Calculated properties

| compound | space group | functional | DOS at the Fermi level (SOC included) [per eV per atom] |
|---|---|---|---|
| Re₂Hf | #194 | r2SCAN meta-GGA | 0.75 |